Computed values

Task: estimate the B2GP-PLYP-D3(BJ)//ωB97X-D3(BJ) result for the gas-phase dissociation RhCp(CNMe) → Rh(CNMe) + Cp (CNMe: methyl isocyanide) (remark: not checked against measurements; a ground state's spin is unsure).
Answer: ΔE_diss(0 K) 2.95 eV